Calculated properties

Task: estimate the HSE result for SrPdSb (P-6m2).
Answer: K_0 56 GPa

Q: What does r²SCAN give for TlInS2 (thallium indium disulfide) (R3m, No. 160)?
A: The K_0 is 52 GPa.

Task: estimate the PET-OMat-S (machine-learned potential) result for Cs3Cu3As2 (R-3m).
Answer: K_0 19 GPa

Q: What does PET-OMat-S (machine-learned potential) give for La2IrTe (R-3m, No. 166)?
A: The K_0 is 61 GPa.